DFT results

Within rev-vdW-DF2 on r²SCAN+rVV10 geometries, one Ti atom on free-standing nanoporous graphene with a H-terminated one-ring pore (6 C atoms removed, 6 rim atoms each bonded to one H) (remark: the same calculation in r2SCAN+rVV10 missed its lab check; a site away from the opening is lower) is found to have an adsorption energy at the most stable site, relative to the isolated atom (positive = bound) of 1.97 eV and a most favourable site energy, adatom on the perfect sheet taken as zero of -0.20 eV. Within r²SCAN+rVV10, Ga adatom on a free-standing 1H-MoS₂ monolayer with a nearest-neighbour S divacancy in the top layer (remark: this method missed its lab check) is found to have an adsorption energy at the most stable site, relative to the isolated atom (positive = bound) of 2.57 eV, a relative energy of the permeation transition state (reference: isolated atom) of 0.85 eV, a lowest-energy-site energy with respect to bulk gallium of 0.47 eV, an E_f of the penetration transition state (μ_Ga = bulk Ga) of 3.88 eV, a most favourable site energy, adatom on the perfect sheet taken as zero of -1.15 eV and a ΔETS for passing through the sheet (ref. adatom on pristine sheet) of 2.27 eV. Within HSE06+rVV10 on r²SCAN+rVV10 geometries, single-atom Pd on a suspended graphene sheet with a 4N-substituted divacancy rim (remark: the same calculation in r2SCAN+rVV10 missed its lab check) is found to have an adsorption energy at the most stable site, relative to the isolated atom (positive = bound) of 5.86 eV and a most favourable site energy, adatom on the perfect sheet taken as zero of -4.67 eV. The Cl-O pair (Cl on Cu's site and interstitial O) in Cu in Fm-3m (108-site supercell, 3.02 Å apart, sharing no host neighbours, O beside 6 Cu) was studied in r²SCAN (remark: not checked against measurements), where its binding energy (positive for attraction) equals 0.444 eV. one Bi atom on free-standing monolayer 1H-MoS2 with two S vacancies, one in each face and as close as they can be was studied in RPBE on r²SCAN+rVV10 geometries (remark: the same calculation in r2SCAN+rVV10 missed its lab check), where its adsorption energy at the most stable site, relative to the isolated atom (positive = bound) equals 1.77 eV, its relative energy of the permeation transition state (reference: isolated atom) equals 3.15 eV, its most favourable site energy, adatom on the perfect sheet taken as zero equals -1.82 eV and its ΔETS for passing through the sheet (ref. adatom on pristine sheet) equals 3.09 eV. The F-N pair (F off-centre on a vacant Al site and interstitial N) in Al in Fm-3m (108-site supercell, 2.72 Å apart, sharing no host neighbours, F beside 3 Al, N beside 3 Al) was studied in PBEsol on rescaled r²SCAN geometries (remark: not checked against measurements; takes r2SCAN's k-mesh correction, which is too large for this functional; may include binding to the vacancy beside F; the interaction reaches far, so further shells and periodic images may matter), where its binding energy (positive for attraction) equals -0.563 eV. Within HSE06+rVV10 on r²SCAN+rVV10 geometries, one Zr atom on free-standing graphene with a six-atom hole (one ring) whose 6 rim atoms are replaced by N (remark: the same calculation in r2SCAN+rVV10 missed its lab check) is found to have an adsorption energy at the most stable site, relative to the isolated atom (positive = bound) of 7.98 eV and a most favourable site energy, adatom on the perfect sheet taken as zero of -5.97 eV. single In atom on bicrystalline freestanding monolayer h-BN, 21.8° tilt boundary, 5-7 ring structure with N-N bonds was studied in RPBE on r²SCAN+rVV10 geometries (remark: the same calculation in r2SCAN+rVV10 missed its lab check), where its adsorption energy at the most stable site, relative to the isolated atom (positive = bound) equals 0.30 eV, its relative energy of the permeation transition state (reference: isolated atom) equals 4.16 eV, its most favourable site energy, adatom on the perfect sheet taken as zero equals -0.40 eV and its ΔETS for passing through the sheet (ref. adatom on pristine sheet) equals 4.05 eV. Within HSE06+rVV10 on r²SCAN+rVV10 geometries, one Sb atom on free-standing monolayer h-BN with a four-atom hole (one N and its three neighbours) whose 6 rim atoms each carry one H (remark: the same calculation in r2SCAN+rVV10 missed its lab check) is found to have an adsorption energy at the most stable site, relative to the isolated atom (positive = bound) of 0.23 eV, a relative energy of the permeation transition state (reference: isolated atom) of 2.27 eV, a most favourable site energy, adatom on the perfect sheet taken as zero of -0.06 eV and a ΔETS for passing through the sheet (ref. adatom on pristine sheet) of 2.44 eV. a single Y atom on free-standing graphene with a four-atom hole made by removing one C and the three atoms bonded to it, whose 6 rim atoms each carry one H was studied in HSE06+rVV10 on r²SCAN+rVV10 geometries (remark: the same calculation in r2SCAN+rVV10 missed its lab check), where its adsorption energy at the most stable site, relative to the isolated atom (positive = bound) equals 3.57 eV, its relative energy of the permeation transition state (reference: isolated atom) equals -3.16 eV, its most favourable site energy, adatom on the perfect sheet taken as zero equals -1.88 eV and its ΔETS for passing through the sheet (ref. adatom on pristine sheet) equals -1.47 eV. Within r²SCAN+rVV10, one Zn atom on free-standing pristine monolayer 1T-HfSe2 (remark: this method missed its lab check) is found to have an adsorption energy at the most stable site, relative to the isolated atom (positive = bound) of 0.20 eV and a lowest-energy-site energy with respect to bulk zinc of 1.48 eV. The C–C interstitial–interstitial complex in ruthenium in P6₃/mmc, no. 194 (96-site supercell, C–C distance 4.28 Å, no shared host neighbors, each C coordinated by 6 Ru) was studied in RPBE on rescaled r²SCAN geometries (remark: not checked against measurements; may not be converged with the cell's size; may not be converged with the k-mesh), where its binding energy (positive for attraction) equals 0.043 eV. one Sb atom on substrate-free monolayer 1H-MoS₂ with an isolated O_S point defect in the top S sublayer was studied in r²SCAN+rVV10 (remark: this method missed its lab check), where its adsorption energy at the most stable site, relative to the isolated atom (positive = bound) equals 0.39 eV, its relative energy of the permeation transition state (reference: isolated atom) equals 5.89 eV, its lowest-energy-site energy with respect to bulk antimony equals 2.40 eV, its E_f of the penetration transition state (μ_Sb = bulk Sb) equals 8.68 eV, its most favourable site energy, adatom on the perfect sheet taken as zero equals -0.12 eV and its ΔETS for passing through the sheet (ref. adatom on pristine sheet) equals 6.17 eV. Within RPBE on r²SCAN+rVV10 geometries, Pd adatom on freestanding pristine h-BN monolayer, biaxially stretched by 4% (remark: the same calculation in r2SCAN+rVV10 missed its lab check) is found to have an adsorption energy at the most stable site, relative to the isolated atom (positive = bound) of 0.67 eV and a relative energy of the permeation transition state (reference: isolated atom) of 5.61 eV. one Mo atom on free-standing pristine monolayer 1H-MoS2, at 6% biaxial tension was studied in HSE06+rVV10 on r²SCAN+rVV10 geometries (remark: the same calculation in r2SCAN+rVV10 missed its lab check), where its adsorption energy at the most stable site, relative to the isolated atom (positive = bound) equals 4.18 eV. single K atom on freestanding graphene with a V3 defect was studied in r²SCAN+rVV10 (remark: this method missed its lab check), where its adsorption energy at the most stable site, relative to the isolated atom (positive = bound) equals 2.81 eV, its relative energy of the permeation transition state (reference: isolated atom) equals 1.61 eV, its lowest-energy-site energy with respect to bulk potassium equals -1.89 eV, its E_f of the penetration transition state (μ_K = bulk K) equals 2.53 eV, its most favourable site energy, adatom on the perfect sheet taken as zero equals -1.35 eV and its ΔETS for passing through the sheet (ref. adatom on pristine sheet) equals 3.07 eV. Within rev-vdW-DF2 on r²SCAN+rVV10 geometries, lone Na atom on a free-standing 1H-MoS₂ sheet, one layer thick, with Re substituting for one Mo (remark: the same calculation in r2SCAN+rVV10 missed its lab check) is found to have an adsorption energy at the most stable site, relative to the isolated atom (positive = bound) of 1.43 eV, a relative energy of the permeation transition state (reference: isolated atom) of 5.75 eV, a most favourable site energy, adatom on the perfect sheet taken as zero of -0.24 eV and a ΔETS for passing through the sheet (ref. adatom on pristine sheet) of 6.93 eV. Within rev-vdW-DF2, one Cr atom on free-standing monolayer 1H-TaS2 with two S vacancies, one in each face and as close as they can be (remark: the same calculation in r2SCAN+rVV10 missed its lab check) is found to have an adsorption energy at the most stable site, relative to the isolated atom (positive = bound) of 3.31 eV, a relative energy of the permeation transition state (reference: isolated atom) of -1.38 eV, a lowest-energy-site energy with respect to bulk chromium of 1.03 eV, an E_f of the penetration transition state (μ_Cr = bulk Cr) of 2.96 eV, a most favourable site energy, adatom on the perfect sheet taken as zero of 0.33 eV and a ΔETS for passing through the sheet (ref. adatom on pristine sheet) of 2.26 eV. Within r²SCAN+rVV10, In adatom on a free-standing GaSe monolayer containing a single top-layer Se vacancy (remark: this method missed its lab check) is found to have an adsorption energy at the most stable site, relative to the isolated atom (positive = bound) of 2.05 eV, a relative energy of the permeation transition state (reference: isolated atom) of -0.25 eV, a lowest-energy-site energy with respect to bulk indium of 0.60 eV, an E_f of the penetration transition state (μ_In = bulk In) of 2.40 eV, a most favourable site energy, adatom on the perfect sheet taken as zero of -1.25 eV and a ΔETS for passing through the sheet (ref. adatom on pristine sheet) of 0.55 eV. Within RPBE on r²SCAN+rVV10 geometries, isolated Co atom on substrate-free 1T-HfS₂ single layer with a cross-layer S vacancy pair on nearest-neighbour top and bottom sites (remark: the same calculation in r2SCAN+rVV10 missed its lab check; may not be converged) is found to have an adsorption energy at the most stable site, relative to the isolated atom (positive = bound) of 4.36 eV, a relative energy of the permeation transition state (reference: isolated atom) of -2.63 eV, a most favourable site energy, adatom on the perfect sheet taken as zero of -1.18 eV and a ΔETS for passing through the sheet (ref. adatom on pristine sheet) of 0.56 eV. Within rev-vdW-DF2 on r²SCAN+rVV10 geometries, one K atom on unsupported monolayer 1H-MoS₂ with a 21.8° tilt boundary of pentagon-heptagon pairs, S-S bonded (remark: the same calculation in r2SCAN+rVV10 missed its lab check) is found to have an adsorption energy at the most stable site, relative to the isolated atom (positive = bound) of 2.72 eV, a relative energy of the permeation transition state (reference: isolated atom) of 3.81 eV, a most favourable site energy, adatom on the perfect sheet taken as zero of -1.10 eV and a ΔETS for passing through the sheet (ref. adatom on pristine sheet) of 5.42 eV. Within rev-vdW-DF2 on r²SCAN+rVV10 geometries, one W atom on a perfect GaSe monolayer without a substrate (remark: the same calculation in r2SCAN+rVV10 missed its lab check) is found to have an adsorption energy at the most stable site, relative to the isolated atom (positive = bound) of 4.67 eV. Within r²SCAN+rVV10, one Li atom on free-standing monolayer 1H-MoTe2 with one Te vacancy in the upper face (remark: this method missed its lab check) is found to have an adsorption energy at the most stable site, relative to the isolated atom (positive = bound) of 2.62 eV, a relative energy of the permeation transition state (reference: isolated atom) of -0.16 eV, a lowest-energy-site energy with respect to bulk lithium of -1.00 eV, an E_f of the penetration transition state (μ_Li = bulk Li) of 1.46 eV, a most favourable site energy, adatom on the perfect sheet taken as zero of -1.13 eV and a ΔETS for passing through the sheet (ref. adatom on pristine sheet) of 1.33 eV. Within r²SCAN+rVV10, Cr/1H-WSe₂ monolayer with one upper-face Se monovacancy (one Cr atom, no substrate) (remark: this method missed its lab check) is found to have an adsorption energy at the most stable site, relative to the isolated atom (positive = bound) of 2.70 eV, a relative energy of the permeation transition state (reference: isolated atom) of 0.41 eV, a lowest-energy-site energy with respect to bulk chromium of 1.04 eV, an E_f of the penetration transition state (μ_Cr = bulk Cr) of 4.15 eV, a most favourable site energy, adatom on the perfect sheet taken as zero of -1.82 eV and a ΔETS for passing through the sheet (ref. adatom on pristine sheet) of 1.29 eV. single rhodium adatom on suspended monolayer SnS₂ (1T polytype) without defects was studied in rev-vdW-DF2 on r²SCAN+rVV10 geometries (remark: the same calculation in r2SCAN+rVV10 missed its lab check), where its adsorption energy at the most stable site, relative to the isolated atom (positive = bound) equals 5.13 eV and its relative energy of the permeation transition state (reference: isolated atom) equals -3.15 eV. one Mn atom on substrate-free monolayer 1H-TaS₂ with an isolated O_S point defect in the top S sublayer was studied in RPBE on rev-vdW-DF2 geometries (remark: the same calculation in r2SCAN+rVV10 missed its lab check), where its adsorption energy at the most stable site, relative to the isolated atom (positive = bound) equals 3.11 eV, its relative energy of the permeation transition state (reference: isolated atom) equals -0.10 eV, its most favourable site energy, adatom on the perfect sheet taken as zero equals -0.12 eV and its ΔETS for passing through the sheet (ref. adatom on pristine sheet) equals 2.89 eV. Within RPBE on r²SCAN+rVV10 geometries, In adatom on a free-standing 1H-MoS₂ monolayer with a nearest-neighbour S divacancy in the top layer (remark: the same calculation in r2SCAN+rVV10 missed its lab check) is found to have an adsorption energy at the most stable site, relative to the isolated atom (positive = bound) of 1.84 eV, a relative energy of the permeation transition state (reference: isolated atom) of 3.40 eV, a most favourable site energy, adatom on the perfect sheet taken as zero of -1.16 eV and a ΔETS for passing through the sheet (ref. adatom on pristine sheet) of 4.07 eV. Within HSE06+rVV10 on r²SCAN+rVV10 geometries, an V adatom on substrate-free graphene with a 5/7-ring tilt grain boundary of misorientation 21.8° (remark: the same calculation in r2SCAN+rVV10 missed its lab check) is found to have an adsorption energy at the most stable site, relative to the isolated atom (positive = bound) of 1.68 eV, a relative energy of the permeation transition state (reference: isolated atom) of 3.51 eV, a most favourable site energy, adatom on the perfect sheet taken as zero of -0.92 eV and a ΔETS for passing through the sheet (ref. adatom on pristine sheet) of 4.27 eV. a single Na adatom on free-standing graphene with a divacancy whose reconstruction gives three five-membered and three seven-membered rings was studied in r²SCAN+rVV10 (remark: this method missed its lab check), where its adsorption energy at the most stable site, relative to the isolated atom (positive = bound) equals 2.21 eV, its relative energy of the permeation transition state (reference: isolated atom) equals 6.81 eV, its lowest-energy-site energy with respect to bulk sodium equals -1.08 eV, its E_f of the penetration transition state (μ_Na = bulk Na) equals 7.94 eV, its most favourable site energy, adatom on the perfect sheet taken as zero equals -1.29 eV and its ΔETS for passing through the sheet (ref. adatom on pristine sheet) equals 7.74 eV. Within RPBE on r²SCAN+rVV10 geometries, pristine monolayer hexagonal BN (h-BN), free-standing, with a single cobalt atom on it (remark: the same calculation in r2SCAN+rVV10 missed its lab check) is found to have an adsorption energy at the most stable site, relative to the isolated atom (positive = bound) of 0.00 eV and a relative energy of the permeation transition state (reference: isolated atom) of 4.53 eV. Within r²SCAN+rVV10, one Ti atom on substrate-free monolayer 1H-WSe₂ with an isolated O_Se point defect in the top Se sublayer (remark: this method missed its lab check; a lower state that displaces an atom of the sheet isn't counted) is found to have an adsorption energy at the most stable site, relative to the isolated atom (positive = bound) of 2.74 eV, a lowest-energy-site energy with respect to bulk titanium of 2.13 eV and a most favourable site energy, adatom on the perfect sheet taken as zero of -1.20 eV. Within HSE06+rVV10 on r²SCAN+rVV10 geometries, one Li atom on free-standing monolayer 1H-WSe2 with two Se vacancies, one in each face and as close as they can be (remark: the same calculation in r2SCAN+rVV10 missed its lab check) is found to have an adsorption energy at the most stable site, relative to the isolated atom (positive = bound) of 2.31 eV and a most favourable site energy, adatom on the perfect sheet taken as zero of -1.13 eV.